Computed values

Calculations on tetragonal ordered Sn₀.₁₂₅Si₀.₃₇₅Ge₀.₅ (space group P4̄m2, #115) (under uniaxial strain of -0.8% in the [001] direction) with PET-MAD-S 1.6 (machine-learned potential) yield a cell volume per atom of 23.0 Å3/atom.

With r2SCAN, we obtain for SnPb3Se4 (space group Pm-3m) a cell volume per atom of 29.0 Å3/atom.

Calculations on orthorhombic HoFeTl (space group Pnma, #62) with PBE yield a cell volume per atom of 21.6 Å3/atom.

Calculations on orthorhombic ZrCSi (space group Fdd2, #43) (under 1.5 GPa pressure) with PET-OMAD-S (machine-learned potential) yield a cell volume per atom of 14.0 Å3/atom.